With HSE06, we obtain for the vacancy–H complex (Va_Ga–Hᵢ) in gallium arsenide (charge -1, spin 1/2, about Cs symmetry, nucleus: As with 3 Ga at 2.43 to 2.46 Å, with the most spin, mean of 2 alike) (remark: probably depends on the cell's size; the isotropic part lacks core polarization; in a test radical the isotropic part was over 25% off the all-electron value) a ⁷⁵As principal hyperfine coupling constant of smallest magnitude of 234 MHz, an intermediate-magnitude principal value of the ⁷⁵As hyperfine tensor of 238 MHz and an arsenic-75 hyperfine tensor eigenvalue with the largest absolute value of 499 MHz.